Calculated properties

We ran DFT-LDA on Al2Ga4InN7 [No. 160] (remark: doubtful: it includes the strain energy of another functional's geometry) and found that its formation energy is -1.1 eV per atom. When SnGe2STe2 [No. 164] is calculated with DFT (r2SCAN), the formation energy is -0.1 eV per atom. When Zr2S3Se [Cm] is calculated with rVV10, the formation energy is -1.3 eV per atom. When Rb2CdGeTe4 [I-42m] is calculated with BLYP+D3, the formation energy is -0.8 eV per atom. When LuHBrI [P-3m1] is calculated with r²SCAN+D3(BJ), the formation energy is -1.6 eV per atom. We ran PET-OMat-S (machine-learned potential) on TiCoFe4 [F-43m] and found that its formation energy is -0.1 eV per atom. When SnWS4 [No. 8] is calculated with r²SCAN+D3(BJ), the formation energy is -0.4 eV per atom. We ran DFT (r2SCAN) on CuLa2P2O [No. 12] and found that its formation energy is -2.0 eV per atom. We ran r²SCAN+rVV10 on Cs3SO4F [No. 215] and found that its formation energy is -2.3 eV per atom. When Ir2RhCo4Ni [P4/mmm] is calculated with hybrid DFT (HSE06) (remark: doubtful: it includes the strain energy of another functional's geometry), the formation energy is 0.0 eV per atom. When SrBaSbCl [No. 160] is calculated with DFT (r2SCAN), the formation energy is -1.9 eV per atom. When V2WHfC4 [No. 12] is calculated with RPA@r²SCAN, the formation energy is -0.4 eV per atom. When LaAu2InO4 [C2/m] is calculated with SevenNet-l3i5 (machine-learned potential), the formation energy is -1.6 eV per atom. We ran MACE-MPA-0 (machine-learned potential) on Al5Ag4 [No. 2] and found that its formation energy is 0.0 eV per atom. When InPS2Se2 [P1] is calculated with DFT (r2SCAN), the formation energy is -0.4 eV per atom. When RuIr [No. 141] is calculated with PET-OMat-S (machine-learned potential), the formation energy is 0.0 eV per atom. When HfBa2OS3 [No. 71] is calculated with SevenNet-0+D3(BJ) (machine-learned potential), the formation energy is -2.5 eV per atom. When HfMoZr2Si4 [Pmmm] is calculated with DFT (PBEsol), the formation energy is -0.5 eV per atom. We ran MACE-MPA-0+D3(BJ) (machine-learned potential) on HgCa2O2Br2 [No. 12] and found that its formation energy is -2.2 eV per atom. When TaNb3Pd2Si4 [Cm] is calculated with r²SCAN+rVV10 (remark: doubtful: it includes the strain energy of another functional's geometry), the formation energy is -0.7 eV per atom. We ran MACE-MPA-0 (machine-learned potential) on Mg2PbO3 [No. 71] and found that its formation energy is -2.1 eV per atom. When CdPb6STe6 [No. 160] is calculated with DFT (r2SCAN), the formation energy is -0.5 eV per atom. When Zr8NiPtGa2 [P422] is calculated with hybrid DFT (HSE06), the formation energy is -0.5 eV per atom. We ran MACE-MPA-0 (machine-learned potential) on RuMoGe [No. 187] and found that its formation energy is -0.2 eV per atom.